Simulation summary

Q: What does r2SCAN give for Ba2Ge2Ni (C2/m)?
A: The volumetric mass density is 5.87 g cm⁻³, the E_hull (compound itself excluded from the hull) is 135 meV atom⁻¹, the cohesive energy is 3.78 eV/atom and the DOS(E_F) is 0.53 per eV per atom.

Q: What does r2SCAN+U give for CrMg24O32V3Zn4 (Fmmm)?
A: The volumetric mass density is 4.27 g cm⁻³ and the E_hull (compound itself excluded from the hull) is 68 meV atom⁻¹.

Q: What does r2SCAN give for CaCu2LaSi3SrZn (P63mc)?
A: The volumetric mass density is 4.61 g cm⁻³, the E_hull (compound itself excluded from the hull) is 12 meV atom⁻¹, the cohesive energy is 4.00 eV/atom and the DOS(E_F) is 0.23 per eV per atom.

Task: estimate the r2SCAN+rVV10 result for Y7N6F2 (R-3m).
Answer: volumetric mass density 5.75 g cm⁻³, cohesive energy 6.50 eV/atom and DOS(E_F) 0.139 per eV per atom

Q: What does r2SCAN give for C35Si37 (P3m1)?
A: The volumetric mass density is 3.19 g cm⁻³, the E_hull (compound itself excluded from the hull) is 57 meV atom⁻¹ and the cohesive energy is 6.33 eV/atom.

Q: What does r2SCAN give for Ag3Po2 (P21/m)?
A: The volumetric mass density is 9.27 g cm⁻³, the E_hull (compound itself excluded from the hull) is 9 meV atom⁻¹, the cohesive energy is 2.59 eV/atom and the DOS(E_F) is 0.38 per eV per atom.

Q: What does r2SCAN give for Bi5Mn8Ru6Si4 (Cmmm)?
A: The volumetric mass density is 9.08 g cm⁻³, the E_hull (compound itself excluded from the hull) is 272 meV atom⁻¹, the cohesive energy is 4.16 eV/atom and the DOS(E_F) is 0.51 per eV per atom.

Task: estimate the r2SCAN+rVV10 result for SbO2(OH)·H2O (Pc).
Answer: volumetric mass density 4.66 g cm⁻³, E_hull (compound itself excluded from the hull) -3 meV atom⁻¹ and cohesive energy 3.91 eV/atom

Q: What does r2SCAN+rVV10 give for In2Se16Sn2Sr6Zn3 (I213)?
A: The volumetric mass density is 5.05 g cm⁻³, the E_hull (compound itself excluded from the hull) is 36 meV atom⁻¹ and the cohesive energy is 3.83 eV/atom.

Task: estimate the r2SCAN+rVV10 result for AlCu3Rb2S4 (Ibam).
Answer: volumetric mass density 4.26 g cm⁻³, E_hull (compound itself excluded from the hull) 5 meV atom⁻¹ and cohesive energy 3.97 eV/atom

Measurements on SiSe2 (phase not stated) find a density of 3.665 g/cm³ and a cohesive energy of 3.61 eV per atom (heats of formation).
Task: estimate the r2SCAN+rVV10 result for SiSe2 (Fdd2).
Answer: volumetric mass density 3.74 g cm⁻³ and cohesive energy 3.90 eV/atom

Q: What does r2SCAN give for Nb3PdPt6Au2 (Cm)?
A: The volumetric mass density is 16.83 g cm⁻³ and the DOS(E_F) is 0.48 per eV per atom.

Task: estimate the r2SCAN result for N27RhV26 (P-6m2).
Answer: volumetric mass density 6.49 g cm⁻³, E_hull (compound itself excluded from the hull) 39 meV atom⁻¹, cohesive energy 6.00 eV/atom and DOS(E_F) 0.13 per eV per atom

Task: estimate the r2SCAN result for CaCo2P2 (I4/mmm).
Answer: volumetric mass density 5.20 g cm⁻³, E_hull (compound itself excluded from the hull) -42 meV atom⁻¹, cohesive energy 4.52 eV/atom and DOS(E_F) 0.44 per eV per atom

Q: What does r2SCAN give for B6Nb2SiTi2 (P-6m2)?
A: The volumetric mass density is 5.60 g cm⁻³, the E_hull (compound itself excluded from the hull) is 50 meV atom⁻¹, the cohesive energy is 6.72 eV/atom and the DOS(E_F) is 0.35 per eV per atom.

Q: What does r2SCAN give for Hf7N10Sc (P1)?
A: The volumetric mass density is 10.39 g cm⁻³, the cohesive energy is 7.29 eV/atom and the DOS(E_F) is 0.073 per eV per atom.